Mg2AgGaTe4 (space group I-42m) was studied in AM05, where its elastic tensor component C33 equals 49.51 GPa, its elastic tensor component C44 equals 17.73 GPa, its ν_H equals 0.347, its aggregate compressional wave velocity V_P equals 3.448 km s⁻¹, its transverse sound velocity v_t of the polycrystalline aggregate equals 1.670 km s⁻¹ and its θ_D from the mean sound velocity equals 175.7 K. Within DFT-PBEsol, Au2InSnSb2 (space group R3m) is found to have an elastic tensor component C33 of 84.10 GPa, an elastic tensor component C44 of 11.92 GPa, a ν_H of 0.456, an aggregate compressional wave velocity V_P of 3.039 km s⁻¹, a transverse sound velocity v_t of the polycrystalline aggregate of 0.867 km s⁻¹ and a θ_D from the mean sound velocity of 100.8 K. Within DFT-PBEsol, Sc5InYN7 (scandium indium yttrium nitride) (space group No. 160) is found to have an elastic tensor component C33 of 400.1 GPa, an elastic tensor component C44 of 125.6 GPa, a ν_H of 0.220, an aggregate compressional wave velocity V_P of 8.517 km s⁻¹, a transverse sound velocity v_t of the polycrystalline aggregate of 5.102 km s⁻¹ and a θ_D from the mean sound velocity of 738.5 K. PbAg2S2 (space group P-3m1) was studied in DFT-PBEsol, where its elastic tensor component C33 equals 99.26 GPa, its elastic tensor component C44 equals 25.55 GPa, its ν_H equals 0.361, its aggregate compressional wave velocity V_P equals 3.621 km s⁻¹, its transverse sound velocity v_t of the polycrystalline aggregate equals 1.688 km s⁻¹ and its θ_D from the mean sound velocity equals 204.2 K. AgAlCl4 (silver aluminum chloride) (space group No. 82) was studied in DFT-PBEsol, where its elastic tensor component C33 equals 12.13 GPa, its elastic tensor component C44 equals 5.22 GPa, its ν_H equals 0.281, its aggregate compressional wave velocity V_P equals 1.965 km s⁻¹, its transverse sound velocity v_t of the polycrystalline aggregate equals 1.084 km s⁻¹ and its θ_D from the mean sound velocity equals 118.7 K. Within DFT-PBEsol, ScPdCuGe2 (scandium palladium copper germanide) (space group No. 119) is found to have an elastic tensor component C33 of 216.4 GPa, an elastic tensor component C44 of 43.17 GPa, a ν_H of 0.356, an aggregate compressional wave velocity V_P of 4.898 km s⁻¹, a transverse sound velocity v_t of the polycrystalline aggregate of 2.313 km s⁻¹ and a θ_D from the mean sound velocity of 306.8 K. YZrSnC (yttrium zirconium tin carbide) (space group No. 164) was studied in DFT-PBEsol, where its elastic tensor component C33 equals 201.7 GPa, its elastic tensor component C44 equals 66.27 GPa, its ν_H equals 0.241, its aggregate compressional wave velocity V_P equals 5.460 km s⁻¹, its transverse sound velocity v_t of the polycrystalline aggregate equals 3.190 km s⁻¹ and its θ_D from the mean sound velocity equals 391.3 K. Within hybrid DFT (HSE06), intermetallic Ta3Ni2 (space group No. 139) is found to have an elastic tensor component C33 of 286.9 GPa, an elastic tensor component C44 of 114.5 GPa and a ν_H of 0.321. Within hybrid DFT (HSE06), intermetallic CaPt3Ga4 (space group No. 123) is found to have an elastic tensor component C33 of 153.6 GPa, an elastic tensor component C44 of 14.90 GPa, a ν_H of 0.438, an aggregate compressional wave velocity V_P of 3.490 km s⁻¹, a transverse sound velocity v_t of the polycrystalline aggregate of 1.157 km s⁻¹ and a θ_D from the mean sound velocity of 147.8 K. Cu2InGaO4 (copper indium gallium oxide) (space group No. 187) was studied in DFT-PBEsol, where its elastic tensor component C33 equals 413.4 GPa, its elastic tensor component C44 equals 23.21 GPa, its ν_H equals 0.363, its aggregate compressional wave velocity V_P equals 5.673 km s⁻¹, its transverse sound velocity v_t of the polycrystalline aggregate equals 2.630 km s⁻¹ and its θ_D from the mean sound velocity equals 382.6 K. intermetallic Zr4PdAg (space group No. 123) was studied in DFT-PBEsol, where its elastic tensor component C33 equals 143.7 GPa, its elastic tensor component C44 equals 71.37 GPa, its direction-averaged Drude plasma frequency equals 3.875 eV, its bare in-plane plasma frequency ω_p,ab equals 4.089 eV, its c-axis Drude plasma frequency equals 3.407 eV and its orientationally averaged ρλ figure of merit equals 17.69 10⁻¹⁶ Ω m². HfZrMoN3 (hafnium zirconium molybdenum nitride) (space group No. 187) was studied in DFT-PBEsol, where its elastic tensor component C33 equals 491.6 GPa, its elastic tensor component C44 equals 75.27 GPa, its ν_H equals 0.332, its aggregate compressional wave velocity V_P equals 6.532 km s⁻¹, its transverse sound velocity v_t of the polycrystalline aggregate equals 3.276 km s⁻¹ and its θ_D from the mean sound velocity equals 492.7 K. Ba2AsCl (space group R-3m) was studied in DFT (LDA), where its elastic tensor component C33 equals 35.72 GPa, its elastic tensor component C44 equals 24.24 GPa, its ν_H equals 0.264, its aggregate compressional wave velocity V_P equals 3.477 km s⁻¹, its transverse sound velocity v_t of the polycrystalline aggregate equals 1.969 km s⁻¹ and its θ_D from the mean sound velocity equals 201.9 K. intermetallic NbRu5 (space group No. 189) was studied in DFT-PBEsol, where its elastic tensor component C33 equals 596.6 GPa, its elastic tensor component C44 equals 165.2 GPa, its direction-averaged Drude plasma frequency equals 5.193 eV, its bare in-plane plasma frequency ω_p,ab equals 4.780 eV, its c-axis Drude plasma frequency equals 5.932 eV and its orientationally averaged ρλ figure of merit equals 7.357 10⁻¹⁶ Ω m². Rb5KO2Te (space group No. 123) was studied in HISS, where its elastic tensor component C33 equals 26.54 GPa, its elastic tensor component C44 equals 4.14 GPa, its ν_H equals 0.347, its aggregate compressional wave velocity V_P equals 2.956 km s⁻¹, its transverse sound velocity v_t of the polycrystalline aggregate equals 1.431 km s⁻¹ and its θ_D from the mean sound velocity equals 142.9 K. Within hybrid DFT (HSE06), Ti4InSiN2 (space group No. 187) is found to have an elastic tensor component C33 of 302.7 GPa, an elastic tensor component C44 of 121.7 GPa, a ν_H of 0.249, an aggregate compressional wave velocity V_P of 7.439 km s⁻¹, a transverse sound velocity v_t of the polycrystalline aggregate of 4.299 km s⁻¹ and a θ_D from the mean sound velocity of 602.7 K. Within DFT-PBEsol, Ca3PtO4 (calcium platinum oxide) (space group No. 139) is found to have an elastic tensor component C33 of 171.0 GPa, an elastic tensor component C44 of 0.46 GPa and a ν_H of 0.363. CaNi2Si2N (space group I4/mmm) was studied in DFT-PBEsol, where its elastic tensor component C33 equals 335.7 GPa, its elastic tensor component C44 equals 66.88 GPa, its ν_H equals 0.324, its aggregate compressional wave velocity V_P equals 6.852 km s⁻¹, its transverse sound velocity v_t of the polycrystalline aggregate equals 3.500 km s⁻¹ and its θ_D from the mean sound velocity equals 490.5 K. Within DFT-PBEsol, AgAlSiTe4 (space group No. 82) is found to have an elastic tensor component C33 of 50.94 GPa, an elastic tensor component C44 of 26.44 GPa, a ν_H of 0.261, an aggregate compressional wave velocity V_P of 3.319 km s⁻¹, a transverse sound velocity v_t of the polycrystalline aggregate of 1.888 km s⁻¹ and a θ_D from the mean sound velocity of 202.1 K. Al2CS (space group No. 122) was studied in DFT-PBEsol, where its elastic tensor component C33 equals 169.6 GPa, its elastic tensor component C44 equals 94.21 GPa, its ν_H equals 0.260, its aggregate compressional wave velocity V_P equals 8.766 km s⁻¹, its transverse sound velocity v_t of the polycrystalline aggregate equals 4.991 km s⁻¹ and its θ_D from the mean sound velocity equals 667.0 K. Within HSE06+D3(BJ), TiSnTe4 (titanium tin telluride) (space group No. 156) is found to have an elastic tensor component C33 of 49.52 GPa, an elastic tensor component C44 of 12.63 GPa and a ν_H of 0.288. Within HSE12s, LaPtGe3 (space group I4mm) is found to have an elastic tensor component C33 of 173.6 GPa, an elastic tensor component C44 of 50.93 GPa, a ν_H of 0.316, an aggregate compressional wave velocity V_P of 4.306 km s⁻¹, a transverse sound velocity v_t of the polycrystalline aggregate of 2.234 km s⁻¹ and a θ_D from the mean sound velocity of 273.7 K. Sc2TiZnC (space group P4/mmm) was studied in hybrid DFT (HSE06), where its elastic tensor component C33 equals 268.6 GPa, its elastic tensor component C44 equals 98.44 GPa, its ν_H equals 0.180, its aggregate compressional wave velocity V_P equals 7.596 km s⁻¹, its transverse sound velocity v_t of the polycrystalline aggregate equals 4.747 km s⁻¹ and its θ_D from the mean sound velocity equals 608.8 K. KYF4 (space group P4/mmm) was studied in DFT-PBEsol, where its elastic tensor component C33 equals 103.7 GPa, its elastic tensor component C44 equals 25.97 GPa, its ν_H equals 0.275, its aggregate compressional wave velocity V_P equals 5.578 km s⁻¹, its transverse sound velocity v_t of the polycrystalline aggregate equals 3.105 km s⁻¹ and its θ_D from the mean sound velocity equals 417.8 K. Within DFT-PBEsol, Lu2AuCuGe2 (lutetium gold copper germanide) (space group No. 156) is found to have an elastic tensor component C33 of 154.8 GPa, an elastic tensor component C44 of 72.57 GPa, a direction-averaged Drude plasma frequency of 1.953 eV, a bare in-plane plasma frequency ω_p,ab of 2.223 eV, an orientationally averaged ρλ figure of merit of 66.78 10⁻¹⁶ Ω m² and a ρλ figure of merit for basal-plane transport of 53.46 10⁻¹⁶ Ω m². Within DFT-PBEsol, intermetallic Co2PtAl3 (space group No. 123) is found to have an elastic tensor component C33 of 258.9 GPa, an elastic tensor component C44 of 117.6 GPa, a ν_H of 0.277, an aggregate compressional wave velocity V_P of 6.151 km s⁻¹, a transverse sound velocity v_t of the polycrystalline aggregate of 3.418 km s⁻¹ and a θ_D from the mean sound velocity of 491.2 K. RbMgInBr6 (rubidium magnesium indium bromide) (space group No. 149) was studied in hybrid DFT (HSE06), where its elastic tensor component C33 equals 13.72 GPa, its elastic tensor component C44 equals 5.12 GPa, its ν_H equals 0.304, its aggregate compressional wave velocity V_P equals 2.488 km s⁻¹, its transverse sound velocity v_t of the polycrystalline aggregate equals 1.321 km s⁻¹ and its θ_D from the mean sound velocity equals 132.7 K. Within DFT-PBEsol, W4C3 (tungsten carbide) (space group No. 139) is found to have an elastic tensor component C33 of 796.2 GPa, an elastic tensor component C44 of 162.2 GPa, a ν_H of 0.252, an aggregate compressional wave velocity V_P of 6.328 km s⁻¹, a transverse sound velocity v_t of the polycrystalline aggregate of 3.645 km s⁻¹ and a θ_D from the mean sound velocity of 539.2 K. Within DFT-PBEsol, AgInS2 (silver indium sulfide) (space group No. 156) is found to have an elastic tensor component C33 of 147.6 GPa, an elastic tensor component C44 of 10.60 GPa, a ν_H of 0.389, an aggregate compressional wave velocity V_P of 4.174 km s⁻¹, a transverse sound velocity v_t of the polycrystalline aggregate of 1.778 km s⁻¹ and a θ_D from the mean sound velocity of 216.8 K. As measured, AgInS2 (chalcopyrite, I-42d) has a Debye temperature of 201 K. Within DFT-PBEsol, intermetallic Sc2ZrZn3 (space group No. 123) is found to have an elastic tensor component C33 of 123.2 GPa, an elastic tensor component C44 of 76.16 GPa, a direction-averaged Drude plasma frequency of 3.127 eV, a bare in-plane plasma frequency ω_p,ab of 3.292 eV, a c-axis Drude plasma frequency of 2.768 eV and an orientationally averaged ρλ figure of merit of 15.74 10⁻¹⁶ Ω m². Within DFT (r2SCAN), BaCuAs (barium copper arsenide) (space group No. 187) is found to have an elastic tensor component C33 of 104.1 GPa, an elastic tensor component C44 of 30.52 GPa, a ν_H of 0.232, an aggregate compressional wave velocity V_P of 4.179 km s⁻¹, a transverse sound velocity v_t of the polycrystalline aggregate of 2.468 km s⁻¹ and a θ_D from the mean sound velocity of 278.4 K. Within DFT-PBEsol, Ba2Zn3 (space group R-3m) is found to have an elastic tensor component C33 of 25.09 GPa, an elastic tensor component C44 of 8.14 GPa, a direction-averaged Drude plasma frequency of 3.087 eV, a bare in-plane plasma frequency ω_p,ab of 3.265 eV, a c-axis Drude plasma frequency of 2.694 eV and an orientationally averaged ρλ figure of merit of 19.94 10⁻¹⁶ Ω m².